First-principles data

Compound; Symmetry; Case; Method; Remark; Transition level above valence band (+3/+2) [eV]; Transition level below conduction band (+3/+2) [eV]
cristobalite-like GeSe2; I-42d, #122; Au at the Ge position (Au_Ge); DD-RSH-CAM; "spin-orbit coupling matters here, and is left out; less sure for a partly filled d or f shell; a charge may not be stable"; 0.03; 2.82